Calculated properties

r²SCAN+rVV10 predicts that Fe4CoNi15 (space group P4/mmm, #123) (at 12 gigapascals) has an electronic DOS in a window of about ±0.4 eV centered on the Fermi energy of 0.706 states/eV per atom, a spin polarisation of the electronic states near the Fermi level of -60.41 % and a maximum atom-resolved spin moment of 3.140 Bohr magnetons.
HSE06 predicts that Ti8Ir3Ag (space group P4/mmm, #123) (remark: doubtful: it includes the strain energy of another functional's geometry) has a formation energy of -0.6 eV atom⁻¹.
r²SCAN predicts that MgZrRuRh (space group F-43m, #216) has a calculated energy gap of 0.0 eV.
PET-MAD-S 1.6 (machine-learned potential) gives Mg2AgAlS4 (space group Ama2, #40) a vt (polycrystal) of 2.630 km/s and a θD from elastic constants of 314.2 K.
HSE06 gives a 2D sheet of ordered Hf0.75Ti0.25S2 a calculated Eg^dir of 1.579 eV.
r²SCAN predicts that Au4Ag2Cd3 (space group C2/m, #12) has a softest optical mode frequency at q = 0 (negative if unstable) of 20.97 1/cm.
HSE06 predicts that Y3NbO7 (space group Cmcm, #63) (remark: doubtful: it includes the strain energy of another functional's geometry) has a formation energy of -3.5 eV atom⁻¹.
LDA gives Y2Ag2Ga3 (space group C2/m, #12) (remark: doubtful: it includes the strain energy of another functional's geometry) a formation energy of -0.5 eV atom⁻¹.
MACE-MPA-0+D3(BJ) (machine-learned potential) predicts that HfSn2S4Se2 (space group P-3m1, #164) has a formation energy of -0.9 eV atom⁻¹.
HSE06 predicts that Pb7S5Se2 (space group R-3m) (at 6 GPa) has a calculated Eg^dir of 0.433 eV.
PBEsol gives TiRuCoCu (space group Pmmm, #47) a density of 9.092 g/cc, a mean distance to the closest neighbouring atom of 2.559 Å, a unit-cell edge length a of 3.548 Å, a b-axis length of 3.689 Å, a unit cell dimension c of 3.788 Å and a mean distance between the ruthenium site and the 12 closest atoms of 2.599 Å.
rev-vdW-DF2 predicts that Pb3SeTe2 (space group P-3m1, #164) has a calculated Eg^dir of 0.632 eV.